Formula & System & Theory & Mean length of its Hf-O bonds to the surface before the kick [Å] & Mean length of its Cl-Hf bonds to the surface before the kick [Å] & Mean Hf-Cl bond length within the group before the kick [Å] & Group Bader charge q_Bader before recoil [e] & Initial Bader charge of the Hf recoil atom [e] & Mean Bader charge on the bonded Hf neighbors before the kick [e] \\
\hline
reconstructed m-HfO2(001) (initially bare) with 2.8 per nm² of O→2 Cl substitutions & recoil ejection of HfCl2 from the surface, outward-normal kick to the whole HfCl2 group incl. shared ligands, 3 Hf-O and 2 Cl-Hf bonds to the surface, Hf 2.27 Å below the highest atom, 1.06 nm² cell, 0 K & DFT-r2SCAN & 2.00 & 3.00 & 2.46 & 1.16 & 2.50 & 2.58 \\